{"formula": "bare TiN(100)", "case": "reaction Ru(acac)2(CO)2 → C12H13O6Ru* + H* (by C-H scission, with the H going to the surface's N; Ru(acac)2(CO)2 = bis(acetylacetonato)dicarbonylruthenium) at a full inhibitor layer of bis(dimethylamino)dimethylsilane (bound by SiMe2(NMe2)2 → SiC4H12N* + C2H6N*; 1.1 per nm²), less one molecule per cell,, 1.78 nm² cell", "xc": "optB88-vdW//r2SCAN+rVV10", "remark": "not checked against measurements", "transition-state energy (relative to the separated reactants) [eV]": -2.78, "activation barrier (from the adsorbed state) [eV]": 1.22, "shift of the transition-state energy by the inhibitor (inhibited less uninhibited surface, each at its best site) [eV]": -0.89, "reaction energy (from the separated reactants to the adsorbed products) [eV]": -3.02}
{"formula": "clean Ru(0001)", "case": "reaction Hf(NMe2)4 → Hf(NMe2)3* + NMe2* (Hf(NMe2)4 = tetrakis(dimethylamido)hafnium) at a full inhibitor layer of phenol (bound by phenol → C6H5O* + ½ H2; 2.5 per nm²), less one molecule per cell,, surface cell area 1.57 nm²", "xc": "optB88-vdW//r2SCAN+rVV10", "remark": "not checked against measurements; the inhibitors move aside, over an unknown barrier", "transition-state energy (relative to the separated reactants) [eV]": -0.17, "activation barrier (from the adsorbed state) [eV]": 1.03, "shift of the transition-state energy by the inhibitor (inhibited less uninhibited surface, each at its best site) [eV]": 2.40, "reaction energy (from the separated reactants to the adsorbed products) [eV]": -2.28}